First-principles data

Q: What does ωB97M-V/C-PCM//B3LYP-D4 give for the aqueous oxidation of the Si-H bond of Si-H on the dimer of a nine-atom cage cut from Si(100) and capped with H (a cluster model of silicon) by HO2⁻ (3 additional explicit water molecules, 1 M etchant, stepwise oxidation) (remark: this method missed its lab check; the change with temperature is unreliable; probably too high, as this functional overestimates saddles with a long O-O bond)?
A: The log10 of the per-bond transition state theory rate in s⁻¹ at 80 °C in 1 M etchant is -1.2.

Q: What does HSE06 on r2SCAN geometries give for an interstitial Rh solute atom in hydrogen-containing amorphous silicon nitride (SiN:H, 20% H) (E_F halfway between the valence and conduction band edges) (remark: not checked against measurements; the glass is a bond-switching model; no lower charge was tried)?
A: The preferred charge state is -1 e.

Task: estimate the DFT-r2SCAN result for interstitial vanadium (V, which isn't a vacancy) in zinc-blende SiGe in F-43m (an ordered alloy, net spin 2 μB at charge +1 and 1 μB at charge 0, in a metastable form at charge +1) (remark: the spin is unsure; this method missed its lab check).
Answer: E(1+/0) - E_VBM 0.54 eV and E_CBM - E(1+/0) 0.24 eV

Q: What does rev-vdW-DF2 give for P(CH3)3 adsorbed on Al-terminated θ-CuAl2(001)?
A: The d_min(P–Al), adsorbate P to surface Al is 2.48 Å and the intra-adsorbate C–P bond length is 1.83 Å.

Q: What does HSE06 + Boltzmann transport with a constant mean free path give for orthorhombic Y3Cu4Sn4 in Immm (structure optimized with r2SCAN, axes chosen so that c > b > a) (remark: the same calculation in r2SCAN missed its lab check; so anisotropic that a polycrystal's value can lie far from the mean)?
A: The apparent Hall density at T = 295 K based on the magnitude of the average R_H is 0.575 ×10²² cm⁻³ and the Hall mobility per nm of mean free path at 295 K is 3.23 cm²/(V s).

Q: What does PBE0-D3(BJ) on r2SCAN+rVV10 geometries give for one Cl2 molecule in compacted SiO2 glass (at one supercell's bottleneck, ringed by 10 Si and 10 O atoms and centred 2.14 Å from the nearest atom of the empty host, with a closest Cl–O contact of 2.39 Å) (remark: not checked against measurements; the glass is a bond-switching model; for the intact gas, which may also react with the glass)?
A: The percolation barrier for permeation through the glass, measured from the free gas is 2.82 eV and the activation energy for diffusion, from the most stable site to the top of the easiest path through the glass is 2.98 eV.

Q: What does LAK give for MoSi2-type Ti2Zn in I4/mmm (at the r2SCAN equilibrium geometry)?
A: The v_F (Fermi-surface average) is 3.57 ×10⁵ m/s.

Task: estimate the HSE06 on r2SCAN geometries result for an O atom (bonded to 2 In, 1 Ga and 1 Zn; to 1 In, 1 Ga and 1 Zn without the defect; 2.93 Å from the defect) at an O vacancy (charge 0; the missing O was bonded to 1 Ga and 2 Zn; nearest metals Ga at 1.5 Å, Zn at 1.5 Å, Zn at 2.2 Å, Ga at 3.2 Å and Ga at 3.6 Å) in amorphous InGaZnO4 (remark: such values missed their lab check; a learned potential made the glass).
Answer: ¹⁷O quadrupolar coupling constant C_Q 2.34 MHz

Q: What does DFT-HSE06 give for a Ti atom occupying a Zr lattice site (Ti_Zr) in orthorhombic ZrO2 in Pca21 (remark: this method missed its lab check)?
A: The lowest thermodynamically stable charge state is -2 e.

Q: What does rev-vdW-DF2 give for an ordered monolayer of the phosphonic acid C18H39O3P (R-PO(OH)2 → RPO3H* + H*, R = octadecyl, H* on a surface anion) on α-Al2O3 (surface orientation (0001), no adsorbates) (1-molecule cell, 2.56 molecules/nm²) (remark: this kind of calculation missed its lab check; such tilts were far too large; protons moved, so the layer isn't quite the equation's product; includes a rearrangement of the surface)?
A: The cant angle of the chains from the surface normal is 63 °.

Task: estimate the DFT (LDA) result for tetragonal (P42/nmc) Hf0.5Zr0.5O2 co-doped with La on 3.12% and Gd on 3.12% of the cation sites, with compensating vacancies on 1.56% of the O sites (0 GPa, Hf15Zr15LaGdO63 quasirandom supercell, single configuration) (remark: not checked against measurements; the tetragonal cell is distorted, and is tetragonal only on average).
Answer: pseudocubic short-axis length 5.062 Å, median of the three pseudocubic lattice parameters 5.063 Å and longest pseudocubic lattice parameter 5.124 Å

Task: estimate the r2SCAN+rVV10 result for tetragonal P42/nmc ZrO2 with Mg substituting 6.25% of the cation sites and charge-compensating vacancies on 3.12% of the O sites (film constrained in plane to the (111) net of the polar phase, biaxially strained by 0%, own lowest-energy orientation, alloy modeled by one Zr30Mg2O62 SQS).
Answer: average Bader charge of Mg 1.77 e, average Bader charge of Zr 2.69 e and average Bader charge of O -1.36 e